Calculated properties

Q: What does rev-vdW-DF2//r²SCAN+rVV10 give for WCl5 adsorbate on an unpassivated Si0.5Ge0.5(100) substrate, p(2×2) buckled-dimer reconstruction (coverage 0.82 × 10¹⁴ cm⁻², molecular state) (remark: the same calculation in r2SCAN+rVV10 missed its lab check; distant slab atoms move, so it may depend on the cell's size; one random arrangement of the alloy; at best metastable, as a reacted form is lower in r2SCAN+rVV10)?
A: The adsorption energy, defined as E(adsorbate/surface) − E(surface) − E(free adsorbate) is -1.84 eV.

Task: estimate the DD-PBE0 on HSE06 geometries result for Hg on Ga's site in β-Ga2O3 (space group C2/m) (charge 0, spin 1/2, on the Ga site with 6 O at a mean 2.00 Å, about C1 symmetry, nucleus: Ga with 4 O at 1.83 to 1.85 Å, 3.32 Å from the atom with the most spin) (remark: the isotropic part lacks core polarization).
Answer: isotropic hf interaction constant a of ⁶⁹Ga -28.5 MHz and ⁶⁹Ga anisotropic hyperfine parameter b (A∥ = a + 2b) 1.54 MHz

Task: estimate the DFT-r2SCAN result for a Zn atom (neighbours O at 1.83, 1.93 and 2.02 Å; nearest metal In at 3.19 Å; 2.32 Å from the defect) at an O vacancy (charge +2; the missing O was bonded to 2 In and 2 Zn; nearest metals Zn at 2.3 Å, In at 2.3 Å, In at 2.3 Å, Zn at 2.8 Å and Zn at 3.2 Å) in amorphous 1:1:2 indium-gallium-zinc oxide (remark: not checked against measurements; a learned potential made the glass; without the cell's charged background, about 0.2 eV higher per unit of positive charge; with the core hole its sign may differ).
Answer: initial-state Zn 1s core-level shift (CLS) from the mean Zn binding energy in the defect-free film 1.18 eV and Zn 1s binding energy shift without final-state effects, relative to the same atom in the absence of the defect 1.34 eV

Q: What does RPBE give for manganese at the (001) twist boundary (Σ5) of fcc copper (areal solute density 1.56 atoms/nm²) (remark: the same calculation in r2SCAN missed its lab check)?
A: The solute segregation energy from its most stable site in bulk Cu to the most favourable segregation site (negative for exothermic segregation) is -0.15 eV.

Q: What does r²SCAN on HSE06 geometries give for the complex formed by substitutional Zr on the Hf site and substitutional La on the Hf site in monoclinic HfO2 (charge +2, spin 3/2, about C1 symmetry, nucleus: O with 3 Hf at 2.13 to 2.28 Å and 1 O at 2.37 Å, with the most spin)?
A: The ¹⁷O quadrupole coupling constant is -11.6 MHz and the Voronoi spin population of the atom is 0.678 electrons.

Q: What does transition-state theory on rev-vdW-DF2//r²SCAN+rVV10 give for the reaction TiCl4 → TiCl3* + Cl* (dissociative adsorption) on clean (110) surface of InP (in-plane supercell area 1.47 nm²) (remark: r2SCAN+rVV10 missed its lab check on barriers)?
A: The log10 k_ads→TS (k in s⁻¹) at 100 °C is 10.4, the log10 k_ads→TS (k in s⁻¹) at 200 °C is 10.9, the log10 k_ads→TS (k in s⁻¹) at 300 °C is 11.2 and the log10 k_ads→TS (k in s⁻¹) at 400 °C is 11.5.

Q: What does RPBE at r²SCAN's lattice give for interstitial O in bixbyite In2O3 (space group Ia-3) (q = -2, point group C3)?
A: The O–In separation averaged over 4 neighbours of the defect's oxygen atom (80-site supercell, single-k-point sampling) is 2.163 Å.

Q: What does RPBE//r²SCAN+rVV10 give for hydroxylated, reconstructed tetragonal SrTiO3(001) with a SrO termination, twofold Sr-bridging OH and lattice OH, following replacement of 6.6 OH per nm² by F (1.21 nm² slab cell)?
A: The change in the vacuum level from the unmodified surface, with potentials aligned deep in the slab is 1.44 eV.

Q: What does CCSD(T)//ωB97X-D3(BJ) give for the gas-phase dissociative ionization e⁻ + CoH(chd) → CoH + chd⁺ + 2 e⁻ (chd: 1,3-cyclohexadiene) (remark: not checked against measurements; spin-contaminated)?
A: The thermodynamic energy threshold E_thr at 0 K is 10.23 eV.

Task: estimate the r²SCAN molecular dynamics result for the recoil ejection of GaF from the surface of reconstructed amorphous InGaZnO4 with OH, plus 0.9 HF per nm² (GaF given 13.96 eV along the outward surface normal as one unit, bound by 4 Ga-O bonds, Ga 1.70 Å beneath the top atom, 1.16 nm² cell, T = 0 K, one MD run, leaving fragment counted as the kicked atoms and any ligands that stayed on them, without those that detached) (remark: a learned potential made the glass).
Answer: surface-normal kinetic energy of the escaping fragment at 10.3 fs 12.70 eV, surface-normal kinetic energy of the escaping fragment at 19.3 fs 10.90 eV, surface-normal kinetic energy of the escaping fragment at 31.3 fs 8.34 eV, surface-normal kinetic energy of the escaping fragment at 43.3 fs 5.88 eV, surface-normal kinetic energy of the escaping fragment at 58.3 fs 4.10 eV and surface-normal kinetic energy of the escaping fragment at 76.3 fs 3.53 eV

Q: What does transition-state theory on r²SCAN+rVV10 give for the reaction Al-O + NH3 → Al-NH2 + H-O of one molecule with one Al-O bond in amorphous-phase Al2SiO5 (attack on Al bonded to 4 O, cleaving one typical 1.8 Å bond to O that links 3 Al, at 123° and 127° to that bond) (remark: not checked against measurements; a learned potential made the glass; other bonds change too; the search is unsure in glasses with a metal; the attacked bond doesn't fully break; no tunnelling or back reaction)?
A: The log10 of the number of reactions per bond per second at 400 °C when equilibrated with the gas at 1 bar is -18.0 and the log10 of the number of reactions per bond per second at 900 °C when equilibrated with the gas at 1 bar is -8.5.

Task: estimate the r²SCAN on HSE06 geometries result for substitutional Ru on the Zr site in monoclinic ZrO2 (space group P21/c) (charge +1, spin 3/2, about C1 symmetry, nucleus: Zr with 7 O at 2.05 to 2.33 Å, 3.37 Å from the atom with the most spin).
Answer: Voronoi spin population of the atom 0.006 electrons

Task: estimate the r²SCAN+rVV10 result for the pristine monoclinic WO3(001) slab after adding 1.8 HF per nm² as adsorbate (1.08 nm² slab cell).
Answer: mean net atomic charge (Bader) of added F with 1 W neighbors -0.63 e and mean F-W bond length for added F bonded to 1 W 1.875 Å

Task: estimate the DFT-PBEsol result for substitutional Ti on the Mg site in MgO (space group Fm-3m) (charge state +1, 1 unpaired electron) (remark: sensitive to a small gap between the defect's levels).
Answer: on-site force constant of Ti along the softest direction 18.7 eV/Å², middle eigenvalue of the on-site force-constant matrix of Ti 20.0 eV/Å² and on-site spring constant k_max of titanium in the direction of greatest stiffness 20.0 eV/Å²

Task: estimate the DFT-HSE06 result for Tc on Zn's site in wurtzite ZnO (space group P63mc) (charge +1, spin 2, about Cs symmetry, nucleus: Zn with 4 O at 1.95 to 2.01 Å, 3.06 Å from the atom with the most spin) (remark: the isotropic part lacks core polarization).
Answer: smallest-magnitude principal value of the ⁶⁷Zn hyperfine tensor 3.13 MHz, zinc-67 hyperfine interaction along the principal axis of intermediate coupling strength 3.26 MHz and ⁶⁷Zn principal hyperfine coupling constant (largest in magnitude) 3.62 MHz

Task: estimate the RPBE at r²SCAN's lattice result for the complex formed by a H interstitial defect and a Ga vacancy in zinc-blende GaSb (charge -2, C3v symmetry, local vibrational mode: the highest of 2, mainly a stretch of Sb-H).
Answer: harmonic mode frequency ω (64-site supercell, Brillouin zone sampled at one point) 1753 cm-1